Within RPBE//rev-vdW-DF2, BHF(ads) → BF(ads) + H(ads) on the Mo(110) surface (remark: not checked against measurements) is found to have a reaction energy (each species adsorbed separately) of -0.24 eV.
The reaction Si2H5* → SiH* + SiH4(g) (elimination from an adsorbed fragment; the group's SiH3 leaves with one of its own H atoms) at the two atoms of one dimer (Si-Si2H5 and Si-H) on otherwise H-terminated Si(001)-(2×1) (2.36 nm² supercell) was studied in HSE06-D3(BJ)//r2SCAN+rVV10 (remark: not checked against measurements), where its reaction energy (to the separated products) equals 2.08 eV, its reaction energy (to the adsorbed products, before desorption) equals 1.74 eV and its desorption energy of the gaseous product equals 0.34 eV.
Within r2SCAN+rVV10, the reaction [C2H3O2]* + MoOCl4 → Cl* + [C2H3O2]MoOCl3 at a full inhibitor layer of acetic acid (bound by AcOH + OH* → C2H3O2* + H2O; 3.4 per nm²) on amorphous SiO2 with 4.1 OH per nm² (1.45 nm² cell) (remark: not checked against measurements; one patch of a glass that a learned potential made; the slab has a lower form) is found to have a reaction energy (from the separated reactants to the adsorbed products) of -0.40 eV and a reaction energy (from the separated reactants to the separated products) of 0.11 eV.
Within RPBE//rev-vdW-DF2, SiClF* dissociation into SiCl* and F* on Si-terminated C54 TiSi₂(111) with 17.6 Si adatoms per nm² (supercell area of 1.36 nm²) (remark: not checked against measurements; the surface itself rearranges; the layer rearranges into a lower form than its reference; an adsorbed state may be short-lived; the layer has a lower arrangement that the search missed; the search may have missed a lower arrangement of the layer) is found to have a reaction energy (each species adsorbed separately) of 0.30 eV.
the surface reaction cyclo[CCCH₂CH₂CCHCH₂CH₂](ads) → cyclo[CCCH₂CH₂CHCCH₂CH](ads) + H(ads) on Ir(211) was studied in rev-vdW-DF2 (remark: not checked against measurements), where its reaction energy (each species adsorbed separately) equals -0.27 eV.
The reaction HfCl4 → HfCl3* + Cl* at a full inhibitor layer of dichlorodimethylsilane (bound by SiMe2Cl2 → SiC2H6* + 2 Cl*; 2.0 per nm²), less one molecule per cell, on bare W(110) surface (surface cell area 1.48 nm²) was studied in r2SCAN+rVV10 (remark: not checked against measurements; the inhibitors move aside, over an unknown barrier), where its reaction energy (from the separated reactants to the adsorbed products) equals -2.76 eV.
the reaction CH3N* → CH3* + N* on Si-terminated ZrSi2(021) (axes c < a < b) was studied in rev-vdW-DF2 (remark: not checked against measurements), where its reaction energy (each species adsorbed separately) equals -0.60 eV.
Within rev-vdW-DF2, the formation of Mo(NH)* and HBr* from Mo(NH)Br* and H* on the (001) facet of β-Mo₂N terminated by both molybdenum and nitrogen (remark: this method puts whole depositions too far uphill; the program warned about an electronic state) is found to have a reaction energy (each species adsorbed separately) of 2.84 eV.
The etch step *GeF + *O + HF(g) + H2O(g) → *GeF-F + *O-H + H2O(g) (HF splitting its H-F bond over GeF and O, with H2O as the proton's relay) on fluorinated rutile GeO2(110), with 5.6 terminal F and 5.6 bridging F per nm² (1.07 nm² cell) was studied in rev-vdW-DF2//r2SCAN+rVV10 (remark: not checked against measurements; other bonds change too; sensitive to the slab's thickness), where its reaction energy (from the separated reactants to the separated products) equals 0.81 eV, its reaction energy (from the separated reactants to the adsorbed products, before desorption) equals 0.68 eV and its desorption energy of the gaseous product equals 0.13 eV.
Within optB88-vdW//r2SCAN+rVV10, the reaction [C2H3O2]* + AlMe3 → Me* + [C2H3O2]AlMe2* (AlMe3 = trimethylaluminium) at a full inhibitor layer of acetic acid (bound by AcOH → C2H3O2* + ½ H2; 6.7 per nm²) on bare Cu(111) surface (surface cell area 1.48 nm²) (remark: not checked against measurements) is found to have a reaction energy (from the separated reactants to the adsorbed products) of -1.51 eV.
Within PBE0-D3(BJ) on r2SCAN+rVV10 geometries, the reaction Si-O + HBr → Si-Br + H-O of one molecule with one Si-O bond in Si₂₂C₂₂O₃₃H₆₆ supercell representing low-k OSG (SiCOH) with one terminal methyl per Si (at a typical Si–O–Si linkage of 130°, breaking bond 1.63 Å, target Si bonded to 3 O and 1 C, leaving O to 2 Si) (remark: the same calculation in r2SCAN+rVV10 missed its lab check on reaction energies; the glass is a bond-switching model) is found to have a reaction energy (from the free gas and the empty glass, negative if favourable) of 0.38 eV.
Within optB88-vdW//rev-vdW-DF2, the reaction Rh(C2H4)(Cp)* → Rh(C2H4)* + (Cp)* on Rh(111) (remark: this method puts whole depositions too far uphill) is found to have a reaction energy (each species adsorbed separately) of -0.39 eV.
CCCC* dissociation into CCC* and C* on the Si-terminated CoSi₂(111) surface was studied in rev-vdW-DF2 (remark: not checked against measurements; the surface itself rearranges), where its reaction energy (each species adsorbed separately) equals 1.35 eV.
Within optB88-vdW//rev-vdW-DF2, splitting of CHCHC* into co-products CHC* and CH* on the (10-15) face of ruthenium (remark: not checked against measurements) is found to have a reaction energy (each species adsorbed separately) of -0.26 eV.
The reaction GeH3* + H* → GeH2* + H2(g) (elimination from an adsorbed fragment; the group's H leaves with the other site's H) at the two atoms of one dimer (Ge-GeH3 and Ge-H) on otherwise H-covered Si(001)-2×1 (2.36 nm² cell) was studied in HSE06-D3(BJ)//r2SCAN+rVV10 (remark: not checked against measurements), where its reaction energy (to the separated products, at the best site found) equals 1.19 eV.
Within RPBE//r2SCAN+rVV10, the reaction AcOH → C2H3O2* + H* (by C-H scission; AcOH = acetic acid) on bare Pt(111) surface (surface cell area 1.07 nm²) (remark: not checked against measurements; its electronic state is in doubt) is found to have a reaction energy (from the separated reactants to the adsorbed products, with the surface annealed) of 0.48 eV.
the reaction Ti(N(CH3)2)3* → Ti(N(CH3)2)2* + N(CH3)2* on Al-terminated γ-TiAl(110) was studied in r2SCAN+rVV10//rev-vdW-DF2 (remark: this method puts whole depositions too far uphill; the energy of spin polarization is rev-vdW-DF2's; the slab's lower magnetic state isn't used), where its reaction energy (each species adsorbed separately) equals 0.09 eV.
Within rev-vdW-DF2 on r2SCAN+rVV10 geometries, the reaction Si-O + H2O → Si-OH + H-O of one molecule with one Si-O bond in amorphous silicon oxyfluoride (SiOF) whose F atomic fraction is 7% (represented by Si₃₆F₈O₆₈) (site-averaged over 3 representative bonds) (remark: the same calculation in r2SCAN+rVV10 missed its lab check on reaction energies; the glass is a bond-switching model) is found to have a reaction energy (from the free gas and the empty glass, negative if favourable) of 0.39 eV.
Within rev-vdW-DF2//r2SCAN+rVV10, the reaction [C2H5O]* + MoCl5 → Cl* + [C2H5O]MoCl4 at a full inhibitor layer of ethanol (bound by EtOH + OH* → C2H5O* + H2O; 4.1 per nm²), less one molecule per cell, on amorphous TiO2 with 4.1 OH per nm² (1.46 nm² cell) (remark: not checked against measurements; one patch of a glass that a learned potential made) is found to have a reaction energy (from the separated reactants to the separated products) of -0.45 eV.
Within rev-vdW-DF2, *AlHF → *AlF + *H on Al₃Ta(110) (Al-terminated) (remark: this method puts whole depositions too far uphill) is found to have a reaction energy (each species adsorbed separately) of 0.71 eV.
*CHC → *C2 + *H on NiSi₂(111) (Si-terminated) was studied in RPBE//rev-vdW-DF2 (remark: not checked against measurements), where its reaction energy (each species adsorbed separately) equals 0.55 eV.
Co(C₂H₅)Cl(ads) → Co(C₂H₄)Cl(ads) + H(ads) on the Co(0001) surface was studied in rev-vdW-DF2 (remark: this method puts whole depositions too far uphill), where its reaction energy (each species adsorbed separately) equals -0.46 eV.
Within ωB97M-V//r2SCAN+rVV10, the reaction N-H* + Hf(NMe2)4 → N-Hf(NMe2)3* + HNMe2 (Hf(NMe2)4 = tetrakis(dimethylamido)hafnium) at a full inhibitor layer of butyltrihydroxysilane (bound by Si(nBu)(OH)3 + NH2* → SiC4H11O3* + NH3; 3.4 per nm²), less one molecule per cell, on amorphous Si3N4 with 4.3 NH2 and 4.3 NH per nm² (1.16 nm² cell) (remark: not checked against measurements; its edge-sharing tetrahedra may be unusually reactive; one patch of a glass that a learned potential made; the reference layer relaxed to a lower form; the slab has a lower form) is found to have a reaction energy (from the separated reactants to the adsorbed products) of -0.54 eV.
The reaction NH2* + H* → NH3(g) (recombinative desorption) at two neighbouring top atoms (Ga-NH2 and Ga-H) on otherwise H-covered GaN(0001), with one Al atom in the nearest like top site that isn't bonded to the site (H on three top atoms in four, 1.05 nm² cell) was studied in ωB97M-V//r2SCAN+rVV10 (remark: not checked against measurements; the surface rearranged as it relaxed), where its reaction energy (to the separated products) equals 3.12 eV, its reaction energy (to the adsorbed products, before desorption) equals 1.17 eV and its desorption energy of the gaseous product equals 1.95 eV.